Computed values

Au2AgAl [Cmmm]
functional: HSE03+SOC
cell volume per atom: 16.8 Å3/atom